formula & space group & system & functional & remark & result \\
\hline
Zr$_{2}$RhNi$_{6}$ & C2/m & (001) facet, 18.0 Å film & GGA-PBEsol & - & surface energy 2.44 J/m2 \\
Y8C3NS4 & R-3m & neutral S vacancy (site 1 of 2), 32-atom cell, from the pure elements & r²SCAN & - & formation energy 5.18 eV \\
L10 NbIr & - & (101) facet, 9.1 Å film & GGA-PBEsol & doubtful: the cells may differ in a second way, such as a distortion that only some of them made, so their differences needn't come from the stated change & work function 4.71 eV \\
CaY$_{3}$Zr$_{2}$N$_{6}$ & C2/m & V$_{\mathrm{N}}^{0}$ (next to 2 Ca, 3 Y and 1 Zr), 36-atom cell, from the pure elements & DFT-LDA & doubtful: it includes the strain energy of another functional's geometry & formation energy 4.30 eV \\